Formula & Case & Theory & Remark & Result \\
\hline
β-Si3N4(0001) with 6.0 NH2 and 6.0 NH per nm² & band of the Si-N stretch of NH2 bonded to Si (2 modes per cell) at the reacting site before the step N-H* + SiMe2(NMe2)2 → N-SiMe2(NMe2)* + HNMe2, 1.5 nm² cell & r2SCAN+rVV10 & such values missed their lab check in r2SCAN+rVV10 & intensity-weighted centroid of the harmonic frequencies 837 cm⁻¹; harmonic frequency with H replaced by D 795 cm⁻¹ \\
4H-SiC (P63mc) with Mn on 1.56% of the Si sites (7.6×10²⁰ cm⁻³) & periodic array of neutral dopants, site beside 4 C (quasi-cubic), at the undoped r2SCAN lattice, site symmetry 3m, no spin-orbit coupling & r2SCAN & not checked against measurements; another form is close in energy, and other methods may prefer it & net magnetisation per impurity atom 3 Bohr magnetons; local magnetization on Mn 2.97 Bohr magnetons; magnetic moment μNN on the neighbors of Mn -0.23 Bohr magnetons \\